DFT results

| Formula | Case | Method | Remark | F dissociation energy to an interstitial site 5.2 Å into a-SiO2, EF at the Si CBM (positive if bound) [eV] |
|---|---|---|---|---|
| an O vacancy with added F near the interface of SiO2 on Si(001) (model 3) | 1.8 Å into the amorphous SiO2 from interface 1 | r²SCAN | one site in one model; its depth differs with its charge; not checked against measurements | 0.87 |